crystal, system, theory, remark, lg of the reactive collision probability at the surface at 250 °C
bare TiN(100), "reaction [C6H6N]* + NiCp2 → C5H5* + [C6H6N]Ni(C5H5) (NiCp2 = bis(cyclopentadienyl)nickel) at a full inhibitor layer of aniline (bound by aniline → C6H6N* + ½ H2; 4.5 per nm²), 1.78 nm² cell, gas at 10 Pa", transition-state theory on optB88-vdW//r2SCAN+rVV10, "not checked against measurements; a structure isn't fully relaxed; from a constrained structure, not a true saddle; with estimated vibrations", -42.5